ordered Sn0.5Si0.5C (P63mc, #186), (11-20) surface, 8.4 Å thick layer
functional: PBE0@PBE
electron affinity: 4.13 eV

In3Al2P5 (I-4m2)
functional: PET-OMAD-S (machine-learned potential)
shear modulus (Hill average): 34.37 GPa
Young's modulus (Hill average): 88.96 GPa
elastic constant C11: 126.1 GPa
elastic constant C12: 34.06 GPa
elastic constant C13: 56.85 GPa
elastic constant C33: 101.2 GPa

HInO2 (Pmn21, #31), point defect v_In^0, periodic cell with 32 atoms
functional: GGA-PBE
net spin moment of the cell: 3 μB
largest spin moment on one atom: 0.491 μB

Pb2SnSe3 (P-3m1, #164), (11-20) surface, 8.6 Å thick layer
functional: revTPSS
electron affinity: 3.48 eV

nickel cobalt sulfide (I41/amd, #141), point defect Ni_S^0, periodic cell with 28 atoms
functional: GGA-PBEsol
remark: doubtful
net spin moment of the cell: 0.024 μB
largest spin moment on one atom: 0.011 μB

In2Ga4As5Sb (P3m1, #156)
functional: r²SCAN
formation energy: -0.34 eV/atom

ordered In0.2Al0.8 (I4/mmm, #139)
functional: PET-OMat-S (machine-learned potential)
formation energy: 0.09 eV/atom

ordered AlAs0.5Sb0.5 (P-4m2, #115), point defect v_Al^0 (next to 4 As), periodic cell with 32 atoms
functional: GGA-PBE
remark: doubtful
net spin moment of the cell: 0.200 μB
largest spin moment on one atom: 0.018 μB

B1 zirconium nitride, (001) surface, 9.2 Å thick layer
functional: DFT-LDA
density of states within about 0.2 eV of the Fermi level: 0.445 states/eV per atom

PtNiGeSi (Pmc21, #26), (010) surface, 5.9 Å thick layer
functional: DFT-LDA
density of states within about 0.2 eV of the Fermi level: 0.616 states/eV per atom

SrTaNO2 (Pmc21, #26), (010) surface, 11.5 Å thick layer
functional: GGA-PBE
ionization energy: 5.55 eV

NaCl-type tin selenide, (001) surface, 9.0 Å thick layer
functional: LAK
remark: doubtful: it includes the strain energy of another functional's geometry
surface energy: 0.18 J/m2